DFT results

1. Y$_{2}$PCl$_{3}$ (P4/mmm, #123), +1.5% (100) biaxial strain: DFT (PBEsol) energy relative to the unstrained cell 5.583 meV/atom, mean in-plane stress, positive in tension 2.311 GPa